crystal	symmetry	method	remark	magnetic moment [μB/atom]
trigonal HfMoS2Te2	P-3m1, No. 164	r2SCAN+rVV10	doubtful: it relaxed to a cell whose proportions differ from the given one's by over 8%	0.0